DFT results

With DFT (r2SCAN), we obtain for O_i in Mg1 O1 (total magnetic moment 1 μB for q = -1 and 0 μB for q = -2) (remark: one charge is never the lowest (negative U); such energies were too low in their lab check) a vertical electron photoionization energy of the defect in charge state -2 of 3.69 eV and a photon energy of vertical emission on hole capture at charge -2, if radiative of 2.00 eV.
Calculations on C on Si's site next to Ge on Si's site in α-quartz SiO2 (P3221) (net spin 0 μB at charge 0 and 1 μB at charge -1) with hybrid DFT (HSE06) (remark: one charge is never the lowest (negative U); such energies were too low in their lab check) yield a vertical electron photoionization energy of the defect in charge state -1 of 3.72 eV and a photon energy of vertical emission on hole capture at charge -1, if radiative of 4.11 eV.
With hybrid DFT (HSE06), we obtain for Cl_N in Al1 N1 (total spin moment of 1 μB in the +1 charge state and 0 μB in the 0 charge state, with a metastable structure in the 0 charge state) (remark: such energies were too low in their lab check) a vertical electron photoionization energy of the defect in charge state 0 of 1.58 eV and a photon energy of vertical emission on hole capture at charge 0, if radiative of 4.02 eV.
Calculations on the Ta_Hf–H_i pair in ordered Hf0.5Zr0.5O2 (#7) (total spin moment of 1 μB in the -1 charge state and 0 μB in the -2 charge state, with a metastable structure in the -1 charge state) with DFT (r2SCAN) (remark: such energies were too low in their lab check) yield a vertical electron photoionization energy of the defect in charge state -2 of 1.65 eV.
With DD-r2SCAN, we obtain for the Sn_In–v_O pair in c-In2O3 (In site with O coordination number 6 and average bond distance 2.19 Å, supercell moment 1 μB for charge +2, 0 μB for charge +1) (remark: one charge is never the lowest (negative U); the pair isn't bound at some charges; such values missed their lab check) a vertical electron photoionization energy of the defect in charge state +1 of 1.86 eV.
Calculations on the B_Si–v_N pair in β-Si3N4 (N site with Si coordination number 3 and average bond distance 1.73 Å, supercell moment 1 μB for charge -1, 0 μB for charge -2) with HISS (remark: one charge is never the lowest (negative U); the pair isn't bound at some charges; such values missed their lab check) yield a vertical electron photoionization energy of the defect in charge state -2 of 3.68 eV and a photon energy of vertical emission on hole capture at charge -2, if radiative of 2.95 eV.
With DD-r2SCAN, we obtain for Ir_Zr in monoclinic ZrO2 (total magnetic moment 0 μB for q = -1 and 1 μB for q = -2) (remark: a lower electronic state was found; one charge is never the lowest (negative U); such values missed their lab check) a vertical electron photoionization energy of the defect in charge state -2 of 4.39 eV.
With DD-r2SCAN, we obtain for Mo_Ge in tetragonal GeO2 (total magnetic moment 2 μB for q = 0 and 3 μB for q = -1) (remark: such values missed their lab check) a vertical electron photoionization energy of the defect in charge state -1 of 1.81 eV and a photon energy of vertical emission on hole capture at charge -1, if radiative of 3.19 eV.